zirconium indium nitride (Zr3InN2) [P6_3/mmc, no. 194], B substituting for N, substituted fraction x = 1/12; r²SCAN; substitution energy 2.1 eV
MnFeCo6Ni6 intermetallic [P-6, no. 174]; HSE06 (remark: doubtful: it includes the strain energy of another functional's geometry); energy of mixing from FeCo3Ni3 and MnCo3Ni3 in the P63/m structure 4.618 meV/atom
Au7In6Sb2 [P-3m1]; HSE06 (remark: doubtful: it includes the strain energy of another functional's geometry); formation energy -0.1 eV/atom
3R-molybdenum disulphide [R3m, no. 160], Si substituting for Mo, substituted fraction x = 1/12; rVV10; substitution energy 4.0 eV